Q: What does DFT-HSE06 give for a neutral missing silicon atom (site 1 of 3) in Nb2WSi3C6 (P3m1, #156) (48-atom cell, from the pure elements) (remark: doubtful: it includes the strain energy of another functional's geometry)?
A: The ΔEf is 6.2 eV.

Q: What does r²SCAN+D3(BJ) give for a neutral missing aluminum atom (site 2 of 2) in BaAl4O7 (C2/c, #15) (48-atom cell, from the pure elements)?
A: The ΔEf is 13.6 eV.

Q: What does DFT-PBEsol give for a neutral Al vacancy (site 4 of 7) in Ti4NbAl11 (P4mm) (64-atom cell, from the pure elements)?
A: The ΔEf is 2.4 eV.

Task: estimate the DFT-PBEsol result for a neutral Hf vacancy (11-fold site) in Hf6GaBi2 (P-62m) (27-atom cell, from the pure elements).
Answer: ΔEf 2.0 eV

Q: What does MS0 give for neutral interstitial lithium in BeB2C2 (Pmmn, #59) (40-atom cell, from the pure elements) (remark: doubtful: it includes the strain energy of another functional's geometry)?
A: The ΔEf is 0.3 eV.

Q: What does PET-OMAD-S (machine-learned potential) give for a neutral silver self-interstitial in BaAg12 (C2/m, #12) (26-atom cell, Ba-rich)?
A: The ΔEf is 1.2 eV.

Task: estimate the r²SCAN+SOC result for neutral antisite rhodium on the lanthanum sublattice (9-fold site) in La8RhGe5 (I-4, #82) (28-atom cell, from the pure elements) (remark: doubtful: it includes the strain energy of another functional's geometry).
Answer: ΔEf 1.7 eV

Task: estimate the DFT (LDA) result for a neutral Cd vacancy (site 5 of 7) in Cd7STe6 (R3m) (42-atom cell, from the pure elements) (remark: doubtful: it includes the strain energy of another functional's geometry).
Answer: ΔEf 2.9 eV

Q: What does PET-OMat-S (machine-learned potential) give for a neutral missing iridium atom in IrCu2Al4 (Cmmm, #65) (28-atom cell, from the pure elements)?
A: The ΔEf is 3.1 eV.

Task: estimate the DFT-HSE06 result for neutral antisite bismuth on the zirconium sublattice in Hf3Zr3ZnBi2 (P31m, #157) (27-atom cell, from the pure elements) (remark: doubtful: it includes the strain energy of another functional's geometry).
Answer: ΔEf 2.4 eV

Q: What does DFT (LDA) give for a neutral missing palladium atom (next to 2 In, 2 La and 8 Pd) in LaPd6In (P4/mmm, #123) (32-atom cell, from the pure elements) (remark: doubtful: it includes the strain energy of another functional's geometry)?
A: The ΔEf is 1.4 eV.

Task: estimate the r²SCAN+rVV10 result for a neutral missing tellurium atom (site 1 of 3) in Mo2Re2S5Te3 (Pm, #6) (48-atom cell, from the pure elements).
Answer: ΔEf 1.1 eV